Calculated properties

At the r2SCAN level, an O atom (bonded to 2 In and 1 Ga; 2.80 Å from the defect) at interstitial H (charge +1; as a hydroxyl; nearest metals In at 2.6 Å, In at 2.6 Å, Ga at 2.6 Å, Ga at 2.7 Å and In at 3.0 Å) in amorphous phase of In-Ga-Zn-O with 3:2:1 cation stoichiometry (remark: not checked against measurements; a learned potential made the glass; without the cell's charged background, about 0.2 eV higher per unit of positive charge; with the core hole its sign may differ) shows an initial-state O 1s binding-energy shift (relative to its element's mean in the defect-free film) of -0.20 eV and an initial-state O 1s binding-energy shift (relative to the same atom without the defect) of 0.20 eV.
At the r2SCAN level, an O atom (bonded to 3 In; 3.88 Å from the defect) at interstitial H (charge +1; as a hydroxyl; nearest metals In at 2.5 Å, In at 2.5 Å, In at 2.6 Å, In at 2.9 Å and Ga at 3.0 Å) in a-In-Ga-O (cation ratio In:Ga = 2:1) (remark: not checked against measurements; a learned potential made the glass; without the cell's charged background, about 0.2 eV higher per unit of positive charge; with the core hole its sign may differ) shows an initial-state O 1s binding-energy shift (relative to its element's mean in the defect-free film) of -0.43 eV and an initial-state O 1s binding-energy shift (relative to the same atom without the defect) of -0.03 eV.
At the r2SCAN level, an O atom (bonded to 3 In; 3.10 Å from the defect) at an O vacancy with one H 2.1 Å away (charge -1; as H on metal; the missing O was bonded to 3 In; the metals nearest to the vacant site are In at 1.6 Å, In at 1.8 Å, In at 2.1 Å, In at 3.6 Å and In at 3.8 Å) in non-crystalline In$_2$O$_3$ (remark: not checked against measurements; a learned potential made the glass; it may ionize in a larger cell; metals trap two of the electrons, and in HSE06 such forms are almost never as stable as charge +1; without the cell's charged background, about 0.2 eV higher per unit of positive charge; with the core hole its sign may differ) shows an initial-state O 1s binding-energy shift (relative to its element's mean in the defect-free film) of -0.72 eV and an initial-state O 1s binding-energy shift (relative to the same atom without the defect) of -0.16 eV.
According to r2SCAN, an O atom (bonded to 2 In and 1 Ga; 2.99 Å from the defect) at an O vacancy (charge +2; the missing O was bonded to 1 In, 1 Ga and 1 Zn; nearest metals Zn at 1.7 Å, Ga at 1.9 Å, In at 2.3 Å, Ga at 3.5 Å and Ga at 3.8 Å) in amorphous phase of In-Ga-Zn-O with 2:3:1 cation stoichiometry (remark: not checked against measurements; a learned potential made the glass; without the cell's charged background, about 0.2 eV higher per unit of positive charge; with the core hole its sign may differ) has an initial-state O 1s binding-energy shift (relative to its element's mean in the defect-free film) of 0.19 eV and an initial-state O 1s binding-energy shift (relative to the same atom without the defect) of 0.20 eV.
At the r2SCAN level, an O atom (neighbours Ga at 1.80 Å (which has 4 O), Ga at 1.82 Å (5 O), Zn at 2.09 Å (5 O); 3.04 Å from the defect) at an O vacancy (charge +2; the missing O was bonded to 3 Ga; nearest metals Ga at 2.6 Å, Ga at 2.7 Å, Ga at 2.8 Å, Ga at 3.0 Å and Ga at 3.4 Å) in amorphous Ga-Zn oxide (Ga:Zn = 5:1) (remark: not checked against measurements; a learned potential made the glass; without the cell's charged background, about 0.2 eV higher per unit of positive charge; with the core hole its sign may differ) shows an initial-state O 1s binding-energy shift (relative to its element's mean in the defect-free film) of -0.59 eV and an initial-state O 1s binding-energy shift (relative to the same atom without the defect) of -0.50 eV.
At the r2SCAN level, an O atom (bonded to 2 In and 2 Zn; 2.84 Å from the defect) at interstitial H (charge +1; as a hydroxyl; nearest metals Zn at 2.4 Å, In at 2.5 Å, In at 2.6 Å, In at 2.7 Å and In at 3.0 Å) in amorphous In-Ga-Zn oxide (In:Ga:Zn = 5:1:6) (remark: not checked against measurements; a learned potential made the glass; the structure isn't a minimum in HSE06; without the cell's charged background, about 0.2 eV higher per unit of positive charge; with the core hole its sign may differ) shows an initial-state O 1s binding-energy shift (relative to its element's mean in the defect-free film) of 0.07 eV and an initial-state O 1s binding-energy shift (relative to the same atom without the defect) of 0.11 eV.
According to r2SCAN, an O atom (bonded to 4 Ga; 3.25 Å from the defect) at an O vacancy holding one H (charge +1; as H on metal; the missing O was bonded to 1 In and 2 Ga; nearest metals Ga at 1.9 Å, In at 2.2 Å, Ga at 2.3 Å, Ga at 3.1 Å and Ga at 3.7 Å) in a-In-Ga-O (cation ratio In:Ga = 1:2) (remark: not checked against measurements; a learned potential made the glass; without the cell's charged background, about 0.2 eV higher per unit of positive charge; with the core hole its sign may differ) has an initial-state O 1s binding-energy shift (relative to its element's mean in the defect-free film) of 1.01 eV and an initial-state O 1s binding-energy shift (relative to the same atom without the defect) of 0.09 eV.
At the r2SCAN level, an O atom (bonded to 1 In and 2 Ga; 3.08 Å from the defect) at an O vacancy (charge +2; the missing O was bonded to 2 Ga and 1 Zn; nearest metals Ga at 1.8 Å, Zn at 1.9 Å, Ga at 2.7 Å, In at 3.1 Å and Zn at 3.1 Å) in amorphous phase of In-Ga-Zn-O with 1:3:6 cation stoichiometry (remark: not checked against measurements; a learned potential made the glass; without the cell's charged background, about 0.2 eV higher per unit of positive charge; with the core hole its sign may differ) shows an initial-state O 1s binding-energy shift (relative to its element's mean in the defect-free film) of -0.16 eV and an initial-state O 1s binding-energy shift (relative to the same atom without the defect) of -0.38 eV.
According to r2SCAN, an O atom (neighbours Zn at 2.12 Å (which has 5 O), In at 2.13 Å (6 O), In at 2.14 Å (6 O), In at 2.26 Å (4 O); 3.0 Å from the defect) at an O vacancy holding one H (charge -1; as H on metal; the missing O was bonded to 4 In; nearest metals In at 2.0 Å, In at 2.4 Å, Zn at 2.6 Å, In at 2.8 Å and In at 2.8 Å) in amorphous In-Ga-Zn oxide (In:Ga:Zn = 10:1:1) (remark: not checked against measurements; a learned potential made the glass; it may ionize in a larger cell; metals trap two of the electrons, and in HSE06 such forms are almost never as stable as charge +1; includes a lasting rearrangement of the glass; without the cell's charged background, about 0.2 eV higher per unit of positive charge; with the core hole its sign may differ) has an initial-state O 1s binding-energy shift (relative to its element's mean in the defect-free film) of 0.29 eV and an initial-state O 1s binding-energy shift (relative to the same atom without the defect) of 0.57 eV.
According to r2SCAN, an O atom (bonded to 1 In and 2 Ga; 2.84 Å from the defect) at an O vacancy holding two H (charge 0; as two H on metals; the missing O was bonded to 1 In, 1 Ga and 1 Zn; nearest metals Zn at 1.8 Å, Ga at 2.1 Å, In at 2.6 Å, Ga at 3.1 Å and Ga at 3.2 Å) in amorphous phase of In-Ga-Zn-O with 1:2:1 cation stoichiometry (remark: not checked against measurements; a learned potential made the glass; with the core hole its sign may differ) has an initial-state O 1s binding-energy shift (relative to its element's mean in the defect-free film) of 0.31 eV and an initial-state O 1s binding-energy shift (relative to the same atom without the defect) of -0.27 eV.
According to r2SCAN, an O atom (bonded to 2 Ga and 1 Zn; 3.89 Å from the defect) at interstitial H (charge -1; as a hydroxyl; nearest metals Zn at 2.4 Å, Ga at 2.6 Å, Zn at 2.6 Å, Ga at 2.6 Å and Zn at 3.0 Å) in amorphous Ga-Zn oxide (Ga:Zn = 1:2) (remark: not checked against measurements; a learned potential made the glass; metals trap two of the electrons, and in HSE06 such forms are almost never as stable as charge +1; without the cell's charged background, about 0.2 eV higher per unit of positive charge; with the core hole its sign may differ) has an initial-state O 1s binding-energy shift (relative to its element's mean in the defect-free film) of 0.13 eV and an initial-state O 1s binding-energy shift (relative to the same atom without the defect) of 0.06 eV.
At the r2SCAN level, an O atom (bonded to 1 In and 3 Zn; 3.51 Å from the defect) at interstitial H (charge +1; as a hydroxyl; nearest metals Zn at 2.4 Å, In at 2.5 Å, Zn at 2.5 Å, In at 2.9 Å and Zn at 3.1 Å) in amorphous In-Zn oxide (In:Zn = 2:1) (remark: not checked against measurements; a learned potential made the glass; without the cell's charged background, about 0.2 eV higher per unit of positive charge; with the core hole its sign may differ) shows an initial-state O 1s binding-energy shift (relative to its element's mean in the defect-free film) of 0.04 eV and an initial-state O 1s binding-energy shift (relative to the same atom without the defect) of 0.14 eV.
At the r2SCAN level, an O atom (bonded to 3 In; 3.59 Å from the defect) at interstitial H (charge -1; as a hydroxyl; nearest metals Ga at 2.3 Å, Ga at 2.5 Å, In at 2.5 Å, In at 3.2 Å and In at 3.2 Å) in a-In-Ga-O (cation ratio In:Ga = 1:1) (remark: not checked against measurements; a learned potential made the glass; metals trap two of the electrons, and in HSE06 such forms are almost never as stable as charge +1; includes a lasting rearrangement of the glass; without the cell's charged background, about 0.2 eV higher per unit of positive charge; with the core hole its sign may differ) shows an initial-state O 1s binding-energy shift (relative to its element's mean in the defect-free film) of -0.37 eV and an initial-state O 1s binding-energy shift (relative to the same atom without the defect) of -0.19 eV.
According to r2SCAN, an O atom (bonded to 1 Ga and 3 Zn; 3.57 Å from the defect) at an O vacancy holding one H (charge -1; as H on metal; the missing O was bonded to 1 Ga and 3 Zn; nearest metals Zn at 1.7 Å, Zn at 1.9 Å, Ga at 2.2 Å, Zn at 2.6 Å and Ga at 3.2 Å) in a-Ga-Zn-O (cation ratio Ga:Zn = 1:1) (remark: not checked against measurements; a learned potential made the glass; metals trap two of the electrons; without the cell's charged background, about 0.2 eV higher per unit of positive charge; with the core hole its sign may differ) has an initial-state O 1s binding-energy shift (relative to its element's mean in the defect-free film) of -0.30 eV and an initial-state O 1s binding-energy shift (relative to the same atom without the defect) of -0.45 eV.
According to r2SCAN, an O atom (bonded to 2 In and 2 Ga; 2.40 Å from the defect) at an O vacancy holding one H (charge +1; as H on metal; the missing O was bonded to 4 Ga; nearest metals Ga at 1.9 Å, Ga at 2.2 Å, Ga at 2.3 Å, Ga at 2.5 Å and Ga at 3.3 Å) in a-In-Ga-O (cation ratio In:Ga = 1:5) (remark: not checked against measurements; a learned potential made the glass; without the cell's charged background, about 0.2 eV higher per unit of positive charge; with the core hole its sign may differ) has an initial-state O 1s binding-energy shift (relative to its element's mean in the defect-free film) of 0.53 eV and an initial-state O 1s binding-energy shift (relative to the same atom without the defect) of 0.33 eV.
According to r2SCAN, an O atom (bonded to 3 In and 1 Zn; 3.28 Å from the defect) at interstitial H (charge -1; as a hydroxyl; nearest metals Zn at 2.3 Å, Zn at 2.6 Å, In at 2.7 Å, In at 2.7 Å and In at 3.0 Å) in a-In-Zn-O (cation ratio In:Zn = 5:1) (remark: not checked against measurements; a learned potential made the glass; it may ionize in a larger cell; metals trap two of the electrons, and in HSE06 such forms are almost never as stable as charge +1; includes a lasting rearrangement of the glass; without the cell's charged background, about 0.2 eV higher per unit of positive charge; with the core hole its sign may differ) has an initial-state O 1s binding-energy shift (relative to its element's mean in the defect-free film) of 0.25 eV and an initial-state O 1s binding-energy shift (relative to the same atom without the defect) of 0.29 eV.
According to r2SCAN, an O atom (bonded to 4 In; 2.78 Å from the defect) at an O vacancy holding two H (charge +2; as one H on metal and a hydroxyl; the missing O was bonded to 4 In; nearest metals In at 2.1 Å, In at 2.3 Å, In at 2.5 Å, In at 2.6 Å and Ga at 3.3 Å) in amorphous phase of In-Ga-Zn-O with 4:1:1 cation stoichiometry (remark: not checked against measurements; a learned potential made the glass; without the cell's charged background, about 0.2 eV higher per unit of positive charge; with the core hole its sign may differ) has an initial-state O 1s binding-energy shift (relative to its element's mean in the defect-free film) of 0.27 eV and an initial-state O 1s binding-energy shift (relative to the same atom without the defect) of 0.17 eV.
According to r2SCAN, an O atom (neighbours Zn at 1.89 Å (which has 3 O), Zn at 1.95 Å (4 O), Zn at 1.97 Å (5 O), In at 2.14 Å (5 O); 2.17 Å from the defect) at an O vacancy (charge 0; the missing O was bonded to 1 In and 3 Zn; nearest metals In at 1.7 Å, Zn at 1.8 Å, Zn at 2.1 Å, Zn at 2.5 Å and In at 3.3 Å) in a-In-Zn-O (cation ratio In:Zn = 1:3) (remark: not checked against measurements; a learned potential made the glass; it may ionize in a larger cell; with the core hole its sign may differ) has an initial-state O 1s binding-energy shift (relative to its element's mean in the defect-free film) of 0.12 eV and an initial-state O 1s binding-energy shift (relative to the same atom without the defect) of 0.71 eV.
According to r2SCAN, an O atom (bonded to 3 Ga; 2.59 Å from the defect) at interstitial H (charge -1; as a hydroxyl; nearest metals Ga at 2.4 Å, Ga at 2.6 Å, Ga at 2.8 Å, Ga at 2.8 Å and Ga at 2.9 Å) in non-crystalline Ga$_2$O$_3$ (remark: not checked against measurements; a learned potential made the glass; metals trap two of the electrons; without the cell's charged background, about 0.2 eV higher per unit of positive charge; with the core hole its sign may differ) has an initial-state O 1s binding-energy shift (relative to its element's mean in the defect-free film) of -0.24 eV and an initial-state O 1s binding-energy shift (relative to the same atom without the defect) of -0.22 eV.
According to r2SCAN, an O atom (bonded to 2 In and 1 Zn; 2.35 Å from the defect) at an O vacancy holding one H (charge -1; as H on metal; the missing O was bonded to 2 In and 2 Zn; nearest metals Zn at 1.7 Å, In at 2.2 Å, Zn at 2.3 Å, In at 2.6 Å and Zn at 3.7 Å) in amorphous In-Ga-Zn oxide (In:Ga:Zn = 3:1:1) (remark: not checked against measurements; a learned potential made the glass; it may ionize in a larger cell; metals trap two of the electrons, and in HSE06 such forms are almost never as stable as charge +1; without the cell's charged background, about 0.2 eV higher per unit of positive charge; with the core hole its sign may differ) has an initial-state O 1s binding-energy shift (relative to its element's mean in the defect-free film) of 0.04 eV and an initial-state O 1s binding-energy shift (relative to the same atom without the defect) of 0.12 eV.
According to r2SCAN, an O atom (bonded to 4 Zn; 3.96 Å from the defect) at interstitial H (charge +1; as a hydroxyl; nearest metals Zn at 2.2 Å, Zn at 2.4 Å, Zn at 2.6 Å, Zn at 2.7 Å and In at 2.8 Å) in a-In-Zn-O (cation ratio In:Zn = 1:5) (remark: not checked against measurements; a learned potential made the glass; without the cell's charged background, about 0.2 eV higher per unit of positive charge; with the core hole its sign may differ) has an initial-state O 1s binding-energy shift (relative to its element's mean in the defect-free film) of 0.15 eV and an initial-state O 1s binding-energy shift (relative to the same atom without the defect) of 0.09 eV.
According to r2SCAN, an O atom (bonded to 2 In and 2 Zn; to 3 In and 1 Zn without the defect; 2.94 Å from the defect) at an O vacancy (charge +2; the missing O was bonded to 2 In and 2 Zn; nearest metals In at 2.4 Å, In at 2.4 Å, Zn at 2.5 Å, Zn at 2.5 Å and Zn at 2.8 Å) in amorphous In-Zn oxide (In:Zn = 1:2) (remark: not checked against measurements; a learned potential made the glass; includes a lasting rearrangement of the glass; without the cell's charged background, about 0.2 eV higher per unit of positive charge; with the core hole its sign may differ) has an initial-state O 1s binding-energy shift (relative to its element's mean in the defect-free film) of -0.45 eV and an initial-state O 1s binding-energy shift (relative to the same atom without the defect) of -0.10 eV.
According to r2SCAN, an O atom (bonded to 1 In and 3 Zn; 3.19 Å from the defect) at an O vacancy (charge 0; the missing O was bonded to 1 In and 2 Zn; nearest metals Zn at 1.4 Å, Zn at 1.7 Å, In at 1.9 Å, Zn at 3.4 Å and Zn at 3.5 Å) in a-In-Zn-O (cation ratio In:Zn = 1:1) (remark: not checked against measurements; a learned potential made the glass; with the core hole its sign may differ) has an initial-state O 1s binding-energy shift (relative to its element's mean in the defect-free film) of 0.12 eV and an initial-state O 1s binding-energy shift (relative to the same atom without the defect) of 0.01 eV.
According to r2SCAN, an O atom (neighbours Zn at 1.93 Å (which has 4 O), Zn at 2.01 Å (3 O), Zn at 2.07 Å (4 O), In at 2.21 Å (6 O); 3.2 Å from the defect) at interstitial H (charge -1; as H on metal; nearest metals Zn at 1.7 Å, Zn at 1.9 Å, Zn at 2.5 Å, Zn at 2.8 Å and Zn at 3.1 Å) in amorphous phase of In-Ga-Zn-O with 2:1:3 cation stoichiometry (remark: not checked against measurements; a learned potential made the glass; usually not the lowest form at this charge; includes a lasting rearrangement of the glass; without the cell's charged background, about 0.2 eV higher per unit of positive charge; with the core hole its sign may differ) has an initial-state O 1s binding-energy shift (relative to its element's mean in the defect-free film) of -0.08 eV and an initial-state O 1s binding-energy shift (relative to the same atom without the defect) of 0.67 eV.
At the r2SCAN level, an O atom (bonded to 2 Ga and 1 Zn; to 1 In, 1 Ga and 1 Zn without the defect; 3.65 Å from the defect) at an O vacancy holding two H (charge 0; as one H on metal and a hydroxyl; the missing O was bonded to 3 In; nearest metals In at 2.0 Å, In at 2.2 Å, In at 2.3 Å, Zn at 3.0 Å and In at 3.2 Å) in non-crystalline InGaZnO$_4$ (remark: not checked against measurements; a learned potential made the glass; includes a lasting rearrangement of the glass; with the core hole its sign may differ) shows an initial-state O 1s binding-energy shift (relative to its element's mean in the defect-free film) of 0.45 eV and an initial-state O 1s binding-energy shift (relative to the same atom without the defect) of 0.46 eV.
According to r2SCAN, an O atom (bonded to 2 In and 1 Ga; 3.48 Å from the defect) at interstitial H (charge -1; as a hydroxyl; nearest metals Zn at 2.3 Å, Zn at 2.4 Å, In at 2.4 Å, Zn at 2.5 Å and Ga at 3.3 Å) in amorphous phase of In-Ga-Zn-O with 2:1:2 cation stoichiometry (remark: not checked against measurements; a learned potential made the glass; it may ionize in a larger cell; metals trap two of the electrons, and in HSE06 such forms are almost never as stable as charge +1; without the cell's charged background, about 0.2 eV higher per unit of positive charge; with the core hole its sign may differ) has an initial-state O 1s binding-energy shift (relative to its element's mean in the defect-free film) of -0.19 eV and an initial-state O 1s binding-energy shift (relative to the same atom without the defect) of 0.21 eV.
At the r2SCAN level, an O atom (bonded to 2 Ga and 1 Zn; 2.90 Å from the defect) at an O vacancy holding one H (charge +1; as H on metal; the missing O was bonded to 3 Ga; nearest metals Ga at 1.6 Å, Ga at 2.2 Å, Ga at 2.7 Å, Zn at 3.2 Å and Ga at 3.5 Å) in amorphous Ga-Zn oxide (Ga:Zn = 2:1) (remark: not checked against measurements; a learned potential made the glass; without the cell's charged background, about 0.2 eV higher per unit of positive charge; with the core hole its sign may differ) shows an initial-state O 1s binding-energy shift (relative to its element's mean in the defect-free film) of 0.12 eV and an initial-state O 1s binding-energy shift (relative to the same atom without the defect) of 0.01 eV.
According to r2SCAN, an O atom (bonded to 2 In and 2 Zn; 2.75 Å from the defect) at an O vacancy (charge +2; the missing O was bonded to 4 In; nearest metals In at 2.3 Å, In at 2.4 Å, In at 2.4 Å, Zn at 2.8 Å and In at 3.3 Å) in amorphous phase of In-Ga-Zn-O with 1:1:2 cation stoichiometry (remark: not checked against measurements; a learned potential made the glass; includes a lasting rearrangement of the glass; without the cell's charged background, about 0.2 eV higher per unit of positive charge; with the core hole its sign may differ) has an initial-state O 1s binding-energy shift (relative to its element's mean in the defect-free film) of -0.08 eV and an initial-state O 1s binding-energy shift (relative to the same atom without the defect) of 0.29 eV.
According to r2SCAN, an O atom (bonded to 1 In and 3 Ga; to 1 In and 2 Ga without the defect; 3.54 Å from the defect) at an O vacancy holding two H (charge +2; as one H on metal and a hydroxyl; the missing O was bonded to 1 Ga and 3 Zn; nearest metals Zn at 1.8 Å, Zn at 1.9 Å, Ga at 2.2 Å, Zn at 2.9 Å and Ga at 3.3 Å) in amorphous phase of In-Ga-Zn-O with 1:3:2 cation stoichiometry (remark: not checked against measurements; a learned potential made the glass; without the cell's charged background, about 0.2 eV higher per unit of positive charge; with the core hole its sign may differ) has an initial-state O 1s binding-energy shift (relative to its element's mean in the defect-free film) of 0.48 eV and an initial-state O 1s binding-energy shift (relative to the same atom without the defect) of 0.47 eV.